DFT results

## Nb2CN (R-3m), uniaxial strain ε = +0.8% along [0001]
PET-MAD-S 1.6 (machine-learned potential) results
lowest optical phonon at the zone centre (negative if imaginary): 155.8 cm⁻¹

## Ga2SbBi (R3m), on the lattice of Al2SbBi
PBEsol results
lowest optical phonon at the zone centre (negative if imaginary): 35.07 cm⁻¹

## W3MoS8 (P-6m2), -2.25% biaxial strain in the (0001) plane, other dimensions held
PBE+D3(BJ) results
lowest optical phonon at the zone centre (negative if imaginary): 22.82 cm⁻¹
mean electronic relative permittivity: 11.98

## ScLuAl2O6 (P4/mmm)
SevenNet-0 (machine-learned potential) results
lowest optical phonon at the zone centre (negative if imaginary): -330.0 cm⁻¹

## Ti2N2FBr (Pmm2)
LDA results
lowest optical phonon at the zone centre (negative if imaginary): -144.8 cm⁻¹

## GaN, uniaxial [1-100] strain of +2%, laterally clamped
PET-OMat-S (machine-learned potential) results
lowest optical phonon at the zone centre (negative if imaginary): 146.9 cm⁻¹

## YZrCl2, two-dimensional crystal
PBE results
lowest optical phonon at the zone centre (negative if imaginary): 74.57 cm⁻¹

## 4H diamond (C) (P63/mmc), uniaxial strain ε = -0.8% along [0001]
PBEsol results
lowest optical phonon at the zone centre (negative if imaginary): 388.6 cm⁻¹
mean electronic relative permittivity: 5.842
long-wavelength refractive index (mean over directions): 2.417
birefringence (extraordinary less ordinary index): 0.027
experimental value: unstrained C (diamond, Fd-3m): electronic permittivity 5.76 (square of refractive index), refractive index 2.4173 (298 K, type I); unstrained C (graphite, P63/mmc): size of the birefringence 0.5 (single crystal)

## Pb2HfTiO6 (P4mm)
PBE results
lowest optical phonon at the zone centre (negative if imaginary): 44.08 cm⁻¹

## LuZrNbAl (Pmm2)
PET-MAD-S 1.6 (machine-learned potential) results
lowest optical phonon at the zone centre (negative if imaginary): 61.10 cm⁻¹

## SnCd3Br8 (P-6m2)
LDA results
lowest optical phonon at the zone centre (negative if imaginary): -39.41 cm⁻¹

## MgZn2Te3 (P63mc), using the CdZn2Te3 cell parameters
r²SCAN results
lowest optical phonon at the zone centre (negative if imaginary): 22.02 cm⁻¹

## CdHgSSe (P3m1), +2% (0001) biaxial strain
MACE-MPA-0 (machine-learned potential) results
lowest optical phonon at the zone centre (negative if imaginary): 31.37 cm⁻¹

## MgZn (P-6m2), +1.5% (0001) biaxial strain, out-of-plane dimension fixed
PET-MAD-S 1.6 (machine-learned potential) results
lowest optical phonon at the zone centre (negative if imaginary): 137.3 cm⁻¹

## TaTe4 (P4/mcc)
PET-OMAD-S (machine-learned potential) results
lowest optical phonon at the zone centre (negative if imaginary): 65.82 cm⁻¹

## Hf2VTiO8 (P-4m2)
PET-OMat-S (machine-learned potential) results
lowest optical phonon at the zone centre (negative if imaginary): -141.2 cm⁻¹